DFT results

Formula; System; Functional; DOS within ~0.2 eV of EF [states/eV per atom]
orthorhombic Mo2C(110) surface; 3.7 Å slab; r²SCAN+SOC; 0.881